First-principles data

formula  space group  theory  remark  directionally averaged hole effective mass (harmonic mean) [mₑ]
Na4Br3I  I-42m  r2SCAN+D3(BJ)-ATM  doubtful  2.997
MgSbS2Br  C2/m  LDA  -  1.640